YbPo (Fm-3m) was studied in r²SCAN+rVV10, where its 5d orbital population per Yb atom (occupied states) equals 1.6, its occupied Yb 5d band centre relative to E_F equals -5.05 eV, its 4f orbital population per Yb atom (occupied states) equals 13.9, its occupied Yb 4f band centre relative to E_F equals -0.24 eV, its 6p orbital population per Po atom (occupied states) equals 4.4 and its occupied Po 6p band centre relative to E_F equals -3.59 eV.
Ag2MnAsSe4 (I-4) was studied in r²SCAN+rVV10, where its 4d orbital population per Ag atom (occupied states) equals 9.8, its occupied Ag 4d band centre relative to E_F equals -3.73 eV, its 3d orbital population per Mn atom (occupied states) equals 5.4, its occupied Mn 3d band centre relative to E_F equals -3.05 eV, its 4s orbital population per As atom (occupied states) equals 1.8 and its occupied As 4s band centre relative to E_F equals -11.49 eV.
Within r²SCAN, In2Ga5 (C2/m) is found to have a 4p orbital population per Ga atom (occupied states) of 2.0 and an occupied Ga 4p band centre relative to E_F of -3.82 eV.
Within r²SCAN, Nb3Mn2Ru (P4/mmm) is found to have a 4d orbital population per Nb atom (occupied states) of 4.2, an occupied Nb 4d band centre relative to E_F of -3.22 eV, a 3d orbital population per Mn atom (occupied states) of 5.9, an occupied Mn 3d band centre relative to E_F of -2.24 eV, a 4d orbital population per Ru atom (occupied states) of 7.3 and an occupied Ru 4d band centre relative to E_F of -3.54 eV.
MnGeF6 (P21/c) was studied in r²SCAN+U, where its 3d orbital population per Mn atom (occupied states) equals 5.1, its DOS-weighted average of E − E_VBM over occupied Mn 3d states equals -1.43 eV, its 4s orbital population per Ge atom (occupied states) equals 0.5, its DOS-weighted average of E − E_VBM over occupied Ge 4s states equals -9.21 eV, its 4p orbital population per Ge atom (occupied states) equals 0.7 and its DOS-weighted average of E − E_VBM over occupied Ge 4p states equals -6.38 eV.
Cr4Rh4Ir5 (I4/m) was studied in r²SCAN, where its 3d orbital population per Cr atom (occupied states) equals 4.9, its occupied Cr 3d band centre relative to E_F equals -2.21 eV, its 4d orbital population per Rh atom (occupied states) equals 8.2, its occupied Rh 4d band centre relative to E_F equals -2.98 eV, its 5d orbital population per Ir atom (occupied states) equals 7.9 and its occupied Ir 5d band centre relative to E_F equals -3.62 eV.
FrP7 (Pbcm) was studied in r²SCAN+rVV10, where its 3p orbital population per P atom (occupied states) equals 3.4 and its DOS-weighted average of E − E_VBM over occupied P 3p states equals -3.99 eV.
Ba3ScZn4 (P4/mmm) was studied in r²SCAN, where its 5p orbital population per Ba atom (occupied states) equals 6.0, its occupied Ba 5p band centre relative to E_F equals -14.05 eV, its 3d orbital population per Sc atom (occupied states) equals 2.2, its occupied Sc 3d band centre relative to E_F equals -1.20 eV, its 3d orbital population per Zn atom (occupied states) equals 10 and its occupied Zn 3d band centre relative to E_F equals -7.22 eV.
Within r²SCAN, Sr2IrSnN (P4/mmm) is found to have a 5d orbital population per Ir atom (occupied states) of 7.6, an occupied Ir 5d band centre relative to E_F of -2.67 eV, a 5s orbital population per Sn atom (occupied states) of 1.7, an occupied Sn 5s band centre relative to E_F of -6.99 eV, a 5p orbital population per Sn atom (occupied states) of 3.6 and an occupied Sn 5p band centre relative to E_F of -1.43 eV.
Rb3Y2NpTe6 (C2/m) was studied in r²SCAN+rVV10, where its 4p orbital population per Rb atom (occupied states) equals 6.0, its DOS-weighted average of E − E_VBM over occupied Rb 4p states equals -11.66 eV, its 4d orbital population per Y atom (occupied states) equals 1.8, its 6d orbital population per Np atom (occupied states) equals 1.9, its 5f orbital population per Np atom (occupied states) equals 4.2 and its DOS-weighted average of E − E_VBM over occupied Np 5f states equals -0.55 eV.
ordered In0.8Ga0.2 (P4/nbm) was studied in r²SCAN, where its 5s orbital population per In atom (occupied states) equals 1.2, its occupied In 5s band centre relative to E_F equals -4.67 eV, its 5p orbital population per In atom (occupied states) equals 1.7, its occupied In 5p band centre relative to E_F equals -3.57 eV, its 4s orbital population per Ga atom (occupied states) equals 1.1 and its occupied Ga 4s band centre relative to E_F equals -6.20 eV.
RaPb3F8 (I4/mmm) was studied in r²SCAN, where its 6s orbital population per Pb atom (occupied states) equals 1.9, its DOS-weighted average of E − E_VBM over occupied Pb 6s states equals -4.36 eV, its 6p orbital population per Pb atom (occupied states) equals 0.7, its DOS-weighted average of E − E_VBM over occupied Pb 6p states equals -3.05 eV, its 2p orbital population per F atom (occupied states) equals 5.7 and its DOS-weighted average of E − E_VBM over occupied F 2p states equals -2.28 eV.
Within r²SCAN, Ti6Ni5Zn (C2/m) is found to have a 3d orbital population per Ti atom (occupied states) of 3.0, an occupied Ti 3d band centre relative to E_F of -1.99 eV, a 3d orbital population per Ni atom (occupied states) of 8.8, an occupied Ni 3d band centre relative to E_F of -2.46 eV, a 3d orbital population per Zn atom (occupied states) of 9.9 and an occupied Zn 3d band centre relative to E_F of -7.47 eV.
La2Au3Al4Sb (P-4m2) was studied in r²SCAN, where its 5d orbital population per La atom (occupied states) equals 2.3, its occupied La 5d band centre relative to E_F equals -2.35 eV, its 4f orbital population per La atom (occupied states) equals 0.2, its occupied La 4f band centre relative to E_F equals -1.88 eV, its 5d orbital population per Au atom (occupied states) equals 9.5 and its occupied Au 5d band centre relative to E_F equals -5.50 eV.
RbTiO(AsO4) (Pna21) was studied in r²SCAN, where its 4p orbital population per As atom (occupied states) equals 1.2, its DOS-weighted average of E − E_VBM over occupied As 4p states equals -4.50 eV, its 2p orbital population per O atom (occupied states) equals 5.0 and its DOS-weighted average of E − E_VBM over occupied O 2p states equals -2.01 eV.
Within r²SCAN, SrAl2GeO6 (C2/c) is found to have a 2p orbital population per O atom (occupied states) of 5.2 and a DOS-weighted average of E − E_VBM over occupied O 2p states of -2.02 eV.